When K3SrCO7P (P2_1/m) is calculated with r2SCAN, the formation energy is -2.42 eV/atom.

When NiFeF4 (Pnc2) is calculated with r2SCAN+U, the density is 4.56 g/cm³.

When SnCuMg (P6_3mc) is calculated with r2SCAN, the calculated band gap is 0.00 eV.

We ran HSE06 on AlCs2F6 (Fm-3m) and found that its calculated band gap is 0.94 eV.

We ran r2SCAN+U on NbFe3Ba3Si2O14 (P321) and found that its electron mass (in the ab plane) is 31 m_e and its electron mass (along c) is 5.7 m_e.

We ran r2SCAN on ZnCa3O (Pm-3m) and found that its formation energy is -1.33 eV/atom.

When MnRb3Br5 (I4/mcm) is calculated with r2SCAN+U+rVV10 shifted to the HSE06 gap, the refractive index at 589 nm (across c) is 1.74 and the refractive index at 589 nm (along c) is 1.75.

When GaNb4C3 (P6_3/mmc) is calculated with r2SCAN, the electrons per atom (filled shells, Nb 4d) is 4.0, the band centre from the Fermi level (filled shells, Nb 4d) is -3.99 eV, the electrons per atom (filled shells, Ga 4s) is 1.1, the band centre from the Fermi level (filled shells, Ga 4s) is -6.66 eV, the electrons per atom (filled shells, Ga 4p) is 2.1 and the band centre from the Fermi level (filled shells, Ga 4p) is -3.19 eV.

When Ga3Am(BO3)4 (C2) is calculated with r2SCAN, the sizes of spin moments (with spin-orbit coupling, Am) is 5.28 μB and the net spin moment (with spin-orbit coupling) is 5.83 μB per formula unit.

When Au3Ni (I4/mmm) is calculated with r2SCAN, the nearest neighbours (Au–Au) is 2.81 Å and the nearest neighbours (Ni–Au) is 2.81 Å.

We ran r2SCAN+rVV10 shifted to the HSE06 gap on Fr4HfTe4 (I-42m) and found that its refractive index at 589 nm (across c) is 2.26 and its refractive index at 589 nm (along c) is 2.27.

When Au8Ag4Ba (I4/mmm) is calculated with r2SCAN, the permittivity at 633 nm (ε1) is -13 and the permittivity at 633 nm (ε2) is 12.